First-principles data

| compound | case | theory | remark | segregation energy from the film's middle (negative if favorable) [eV per Sr] |
|---|---|---|---|---|
| free-standing (-111) slab of monoclinic (P21/c) ZrO2 with 6 cation layers | 1 substitutional Sr (Zr site, second cation layer) and 1 V_O per 44 Å² supercell, clean slab | r2SCAN on r2SCAN+rVV10 geometries | the same calculation in r2SCAN+rVV10 missed its lab check | -0.311 |